formula, system, theory, remark, ΔE_vac vs. the unmodified surface (referenced to the potential deep in the slab) [eV]
Ge(100)(2×1)-Cl (one Cl atop each dimer atom) with 4.7 F per nm² substituted for Cl, A = 1.28 nm² per surface cell, r²SCAN+rVV10, this method missed its lab check on level shifts, 0.55